Calculations on monoclinic Ta2NiP in No. 11 with DFT-r2SCAN yield a unscreened plasma energy of free electrons of 3.65 eV, a least unscreened plasma energy over polarisations of 2.95 eV, a lowest plasmon of 21.16 eV, a sunlight absorbed by an opaque piece of 46 %, a daylight through a 10 nm film of 22 % and a width of hyperbolic range of 0.00 eV.
Calculations on monoclinic CsAgTeS3 in No. 14 with r2SCAN+rVV10 yield a mean Bader basin volume (Cs) of 36.9 Å³, a mean Bader basin volume (Ag) of 21.1 Å³, a mean Bader basin volume (Te) of 23.4 Å³ and a mean Bader basin volume (S) of 30.6 Å³.